bare Ir(111) surface, surface Ir atom (bonded to 9 Ir, and to N and Ti of the adsorbate; 0.2 Å above the adsorbate-free surface's top heavy atom; one of 2 alike) beside the adsorbed product of the step Ti(NMe2)4 → Ti(NMe2)3* + NMe2*, coverage 0.98 per nm² by r2SCAN+rVV10 (remark: the product may have lower forms) → minimum bond distance r_min(Ir–Ir) 2.67 Å, largest bond length d(Ir–Ir) 2.86 Å, substrate–adsorbate bond distance d(Ir–N) 2.16 Å, substrate–adsorbate bond distance d(Ir–Ti) 2.69 Å